According to rev-vdW-DF2 with spin-orbit coupling, a two-layer PtSSe on PtS₂ heterostructure in the AbC BaC stacking, with S-Pt-Se sequence from the bottom in the top layer (bottom-up stacking notation, uppercase anions, strained into a commensurate 1×1 cell) (remark: not checked against measurements) has a valence band maximum relative to the vacuum above (at 0.25 of the way from Γ to K) of -5.223 eV, a share of the valence band maximum on layer 1 from the bottom of 36 %, a share of the valence band maximum on layer 2 from the bottom of 64 %, a conduction band minimum relative to the vacuum above (at 0.50 of the way from Γ to M) of -4.460 eV, a share of the conduction band minimum on layer 1 from the bottom of 43 % and a share of the conduction band minimum on layer 2 from the bottom of 57 %.

According to r²SCAN+rVV10, the reaction N-H* + Ge(NMe2)4 → N-Ge(NMe2)3* + HNMe2 (first ligand exchange) on β-Si3N4(0001) with 6.0 NH2 and 6.0 NH per nm² (1.50 nm² cell) has a calculated gap of the thin slab with its surface states (before the step) of 3.71 eV, a calculated gap of the thin slab with its surface states (at the transition state) of 3.48 eV and a calculated gap of the thin slab with its surface states (after the step, with any gaseous product gone) of 3.81 eV.

According to r²SCAN on HSE06 geometries, the Ga_{In}–Fᵢ complex in bixbyite In₂O₃ (charge 0, spin 1/2, on the In site with 6 O at a mean 2.18 Å, about C1 symmetry, nucleus: Ga with 6 O at 1.93 to 2.12 Å, part of the defect, 1.95 Å from the atom with the most spin) (remark: the isotropic part lacks core polarization; in a test radical the isotropic part was over 25% off the all-electron value) has an isotropic ⁶⁹Ga hyperfine coupling a of -91.1 MHz and an axial ⁶⁹Ga hyperfine coupling b (A∥ = a + 2b) of -1.12 MHz.

According to RPBE on rescaled rev-vdW-DF2 geometries, an atomic F overlayer on the Sc-terminated (010) facet of ScSi (axes c < a < b, 10.3 F atoms/nm²) (remark: the same calculation in rev-vdW-DF2 missed its lab check on pure metals) has a mean adsorption energy per F atom (F taken from gaseous HF minus ½ H2, negative if exothermic) of -1.73 eV.

According to DFT (r2SCAN), an O atom (bonded to 4 In; 2.75 Å from the defect) at an O vacancy (charge +2; the missing O was bonded to 4 In; nearest metals In at 2.2 Å, In at 2.4 Å, In at 2.7 Å, In at 2.8 Å and In at 3.5 Å) in amorphous phase of In-Ga-Zn-O with 10:1:1 cation stoichiometry (remark: not checked against measurements; a learned potential made the glass; without the cell's charged background, about 0.2 eV higher per unit of positive charge; with the core hole its sign may differ) has an initial-state O 1s binding-energy shift (relative to its element's mean in the defect-free film) of 0.61 eV and an initial-state O 1s binding-energy shift (relative to the same atom without the defect) of 0.37 eV.

At the PBEsol + non-self-consistent spin-orbit coupling on rescaled r²SCAN geometries level, a free-standing 1.5 nm thick (100) film of Nb3Al (Pm-3n) (11 atomic layers, both faces Al/Nb-terminated, 300 K, current along the less conductive in-plane <100> axis) (remark: not checked against measurements; functionals differ widely on its moments) shows a ballistic conductance per width (Fermi level shifted by -0.2 eV) of 7.99 G₀/nm, a ballistic conductance per width (Fermi level shifted by -0.1 eV) of 7.47 G₀/nm, a ballistic conductance per width (Fermi level shifted by +0.1 eV) of 6.74 G₀/nm and a ballistic conductance per width (Fermi level shifted by +0.2 eV) of 6.67 G₀/nm.

At the HSE06 at r²SCAN's lattice level, the C_{Si}–Va_{Si} complex in zincblende Si₀.₅Ge₀.₅ (an ordered alloy, charge -1, Cs symmetry, local vibrational mode: the 2nd highest of 3) (remark: the ground state's spin is unsure; the cell may be too small) shows a harmonic wavenumber (64-site cell, one k-point) of 520 cm-1.

At the DFT (r2SCAN) level, vacancy-assisted antimony migration in cubic HfN (Fm3̄m, cubic) (on the N sublattice, in a pair with one N vacancy) (remark: not checked against measurements) shows a solute-vacancy binding energy (positive if they attract) of 0.40 eV.

At the hybrid DFT (HSE06) level, C on Zn's site in ZnTe (F-43m) (neutral) (remark: from a small supercell, whose images affect the defect strongly) shows a distance from C to Te (the 4 nearest Te) of 2.45 Å and a stretching force constant between C and Te (the 4 nearest Te) of 2.2 eV/Å².

At the ωB97M-V//ωB97X-D3(BJ) level, gaseous P(iPr)2 (name: diisopropylphosphorus) (remark: not checked against measurements) shows an adiabatic electron affinity of 0.93 eV.

According to PBEsol ΔSCF on r²SCAN geometries, the F_{O}–Sb_{Ge} complex in rutile GeO₂ (charge 0, atom: F with 2 Ge at 1.88 to 1.95 Å, 1 Sb at 2.35 Å and 3 O at 2.37 to 2.43 Å, part of the defect) (remark: such values missed their lab check, which had only other elements) has a core-level F 1s binding-energy shift (relative to F on O's site at charge +1) of -1.04 eV.

At the binary-encounter-Bethe (BEB) theory on G0W0 levels//ωB97X-D3(BJ) level, gaseous InOI (name: iodooxoindium) (remark: not checked against measurements) shows an electron energy at the peak of the ionization cross section of 70 eV.